{"formula": "4H-carborundum", "sg": "P63mc, hexagonal", "case": "C vacancy adjacent to a H interstitial defect, 4H polytype, charge 0, spin 1/2, on the quasi-cubic site of C, about Cs symmetry, nucleus: C with 4 Si at 1.88 to 1.90 Å, 1.9 Å from the atom with the most spin", "xc": "r2SCAN on HSE06 geometries", "integrated spin magnetization in the atom's Voronoi volume [electrons]": 0.049}
{"formula": "the gas-phase reaction [Sc(NHMe)3]2 → 2 Sc(NHMe)3", "xc": "r2SCAN-D4//PBE0-D3(BJ)", "remark": "not checked against measurements", "dissociation enthalpy at 298 K [kJ mol⁻¹]": 239.1}